Computed values

Calculations on Ga substituting for Hg in Hg2As3Br (C2/c) (1 in 12) with TM yield a theoretical largest gap near EF of 0.979 eV and a theoretical E_LUMO − E_HOMO of 0.000 eV.
Calculations on Pb substituting for Sb (site 4 of 6) in a sheet of Sb2SSeTe (1 in 18) with HSE06 yield a theoretical E_LUMO − E_HOMO of 0.000 eV.
Calculations on CaRu2BSn2 (P4/mmm) with HSE06 yield an average DOS within approximately ±0.4 eV of the Fermi level of 0.223 states/eV per atom.
Calculations on Bi2LaSb2 (Cmcm) with GGA-PBEsol yield an a of 4.479 Å, a unit-cell edge length b of 27.45 Å, a lattice constant c of 4.738 Å, a density ρ of 9.128 g cm⁻³, a mean NN distance of 3.258 Å and a shortest interatomic distance of 3.225 Å.
Calculations on a (010) slab of ScLuY2O6 (P21/c) (5.5 Å film) with MACE-MPA-0 (machine-learned potential) yield a surface energy σ of 1.28 J/m2.
With rev-vdW-DF2, we obtain for a substitutional germanium impurity at the aluminum site (11-fold site) in δ-Al3Pd2 (1 in 27) (remark: doubtful: it includes the strain energy of another functional's geometry) a substitution energy of 0.98 eV.
With HSE06, we obtain for a (100) slab of Zn2Ag2Sr (P4/nmm) (6.7 Å film) (remark: doubtful: it includes the strain energy of another functional's geometry) a surface energy σ of 0.69 J/m2.
With r²SCAN, we obtain for a (101)-cut slab of PtNb2 (about 12 Å thick, with Ta for the outermost Nb) an average DOS within approximately ±0.2 eV of the Fermi level of 1.000 states/eV per atom.
Calculations on the (001) surface of LaScIn (P4/nmm) (7.8 Å film) with r2SCAN+SOC (remark: doubtful) yield an average DOS within approximately ±0.2 eV of the Fermi level of 1.250 states/eV per atom.
Calculations on Au2RhBa5 (Pbam) with r²SCAN yield an average DOS within approximately ±0.4 eV of the Fermi level of 0.683 states/eV per atom.
Calculations on a neutral zirconium-site vacancy (next to 1 Nb, 12 Zn and 3 Zr) in Zn8NbZr2Hf (Cm) (36-atom cell, from the pure elements) with PET-OMat-S (machine-learned potential) yield an E_form of 2.40 eV.
With SG4, we obtain for a (0001) slab of AlTa6Ti8 (R-3) (11.2 Å film) (remark: doubtful: it includes the strain energy of another functional's geometry) a surface energy σ of 2.19 J/m2.